MgZr4 [I4/m] by DFT (r2SCAN) -> volume 22.9 Å³/atom
Ca6AgAl [I4/mmm] by DFT (r2SCAN) -> volume 34.1 Å³/atom
Rb2NaCoH6 [Fm-3m] by DFT (r2SCAN) -> volume 13.4 Å³/atom
Cs3InS3 [C2/m] by r²SCAN+rVV10 -> volume 36.7 Å³/atom